Q: What does RPBE//rev-vdW-DF2 give for the reaction SiCl4* → SiCl3* + Cl* on Si-terminated PtSi(011) (axes b < a < c) precovered with 5.7 Cl per nm² (surface cell area 1.58 nm²) (remark: the surface itself rearranges; the barrier may be too high, as the path starts above the reactants' lowest state; the saddle has no imaginary mode on a rigid slab; the layer rearranges into a higher form than its reference, and a lower one may exist; the reactant is unbound in this method, so this means little)?
A: The activation barrier from the adsorbed reactant is 3.46 eV.

Q: What does r²SCAN give for a Ga atom (bonded to 4 O; 3.67 Å from the defect) at an O vacancy (charge +2; the missing O was bonded to 3 In and 1 Ga; nearest metals In at 2.0 Å, In at 2.0 Å, Ga at 2.2 Å, In at 2.6 Å and Ga at 3.7 Å) in indium gallium oxide (amorphous, 3 In per 1 Ga) (remark: not checked against measurements; a learned potential made the glass; without the cell's charged background, about 0.2 eV higher per unit of positive charge; with the core hole its sign may differ)?
A: The initial-state Ga 1s binding-energy shift (relative to its element's mean in the defect-free film) is 0.21 eV and the initial-state Ga 1s binding-energy shift (relative to the same atom without the defect) is 0.08 eV.

Q: What does r2SCAN+rVV10 give for the reaction AsH* → As* + H* (decomposition of an adsorbed fragment; the group's H moves to a surface Ge atom that is three or more bonds from its site) bridging neighbouring atoms of two dimers in one row (Ge and Ge) on (001)-(2×1) surface of Ge, clean away from the reaction site (2.56 nm² surface cell) (remark: other bonds change too; the surface rearranged as it relaxed)?
A: The zero-point correction to the reaction energy is 0.00 eV.

Q: What does r2SCAN+rVV10 give for an N dangling bond (backed by two Si and one Ga) near the interface of Si₃N₄ on the polar faces of Al₀.₂₅Ga₀.₇₅N (1.1 Å into the amorphous Si3N4 from interface 1, the metal face, (0001), of Al0.25Ga0.75N against Si3N4, total charge 0, reaction: N• + H2 → N-H + H) (remark: one path at one site in one model; not checked against measurements)?
A: The reaction energy from separated reactants to separated products is 0.60 eV.

Task: estimate the r²SCAN result for As_Ga at the P core of the 30° Shockley partial dislocation in GaP (F4̄3m, no. 216) (Burgers vector 1/6⟨112⟩, line along ⟨110⟩, glide plane (111), core structure: glide set, with its core atoms paired along the line, one defect per 15.4 Å of line) (remark: not checked against measurements).
Answer: transition level above the bulk valence band (+2/+1, in the bulk) 0.43 eV and transition level above the bulk valence band (+1/0, in the bulk) 0.87 eV

Task: estimate the optB88-vdW//rev-vdW-DF2 result for Si3H8 adsorbed on Ru/Si-terminated CsCl-type RuSi(110) precovered with 3.1 PF3 per nm² (surface cell area 0.97 nm²) (remark: the same calculation in rev-vdW-DF2 missed its lab check on clean surfaces; an adsorbate has partly split; it may split as it lands).
Answer: adsorption energy (negative if bound) -2.10 eV and change in adsorption energy from the clean surface (positive if weaker) 1.38 eV

Q: What does r²SCAN give for an O atom (bonded to 1 In and 2 Ga; 2.54 Å from the defect) at interstitial H (charge -1; as a hydroxyl; nearest metals Ga at 2.5 Å, In at 2.7 Å, Ga at 2.9 Å, In at 2.9 Å and Ga at 3.1 Å) in a-InGaZnO (In:Ga:Zn = 2:3:1) (remark: such values missed their lab check; a learned potential made the glass; metals trap two of the electrons, and in HSE06 such forms are almost never as stable as charge +1)?
A: The quadrupole coupling C_Q of ¹⁷O is 4.22 MHz and the field-gradient asymmetry η is 0.58.

Task: estimate the r²SCAN result for Zn-site Sr (Sr_Zn) in ordered inverse spinel Zn₂SnO₄ (P4₁22, no. 91) (at the 4c position, 4 × O at ⟨d⟩ = 1.99 Å).
Answer: unpaired electrons (charge +1) 1 and unpaired electrons (charge 0) 0.0